r2SCAN predicts that a (10-11)-oriented surface of CaSnTeO6 (P312) (remark: may be polar) has a surface energy σ of 1.18 J/m^2.

r2SCAN gives a (111)-oriented surface of La5GaSn2 (I4/mcm) a surface energy σ of 0.86 J/m^2.

r²SCAN+rVV10 gives a (100)-oriented surface of Sc4SbTe3 (I4/mmm) a surface energy σ of 0.61 J/m^2.

r2SCAN predicts that the (116) surface of chalcopyrite CdSnP2 (I-42d) has a surface energy σ of 0.74 J/m^2.

r2SCAN gives a (11-20)-oriented surface of NaCo2Al9 (P6/mmm) (spin-restricted) a surface energy σ of 1.42 J/m^2.

r2SCAN gives a (111)-oriented surface of ReBe16Sn15As32 (P-4) a surface energy σ of 0.86 J/m^2.

r2SCAN gives a (100)-oriented surface of Rb16Hg7ZnF32 (Pmmm) a surface energy σ of 0.24 J/m^2.

r²SCAN+rVV10 gives a (041)-oriented surface of HfZr2N (Cmc21) a surface energy σ of 2.29 J/m^2.